- Al3InP3As [Cm], (010) facet, 6.0 Å film: DFT-HSE06 EA 4.77 eV
- SmSeO3Cl [Pnma], (010) surface, 3.6 Å film: DFT-r2SCAN EA 5.86 eV
- LaOH [R-3m], (11-20) facet, 4.0 Å film: DFT-PBEsol EA 1.28 eV
- SrFeO6I [P312], (11-20) surface, 5.2 Å film: r2SCAN+rVV10 (remark: not the ground state) EA 5.54 eV